Sb diffusion in bulk hcp Ru was studied in RPBE (remark: the same calculation in r2SCAN missed its lab check), where its ΔE_sub of Sb relative to the most stable Sb state there equals 0.00 eV and its relative energy of the substitutional Sb–vacancy pair on Ru sites, referenced to the most stable Sb state there equals 2.03 eV.